Computed values

crystal, symmetry, method, highest phonon frequency [cm-1], mean phonon frequency [cm-1], Debye temperature of the mean phonon frequency [K], widest phonon gap [cm-1], zero point energy [meV/atom], isochoric specific heat at 298 K [J/(g K)]
PtNi₇, "Fm3̄m, cubic", r²SCAN, 298, 193, 371, 0, 35.9, 0.305
CsNO2, P3121, r²SCAN, 1352, 358, 686, 610, 66.5, 0.430